DFT results

At the rev-vdW-DF2//r2SCAN+rVV10 level, the etch step (*O)SiF3 + HF(g) + HF(g) → *OH + HF(g) + SiF4(g) (HF breaking the last Si-O back bond, with a second HF as the proton's relay; once the site has reacted with 2 HF) on α-cristobalite SiO₂(101) with a single-silanol density of 4.9 × 10^14 cm⁻² (surface unit cell of 1.63 nm²) (remark: not checked against measurements) shows a co-adsorption energy of both molecules before reaction (negative if bound) of -1.26 eV, a reaction energy (from the separated reactants to the separated products) of -0.15 eV, a reaction energy (from the separated reactants to the separated products, at the best site found) of -0.22 eV, a reaction energy (from the separated reactants to the adsorbed products, before desorption) of -0.94 eV and a desorption energy of both gaseous products of 0.79 eV.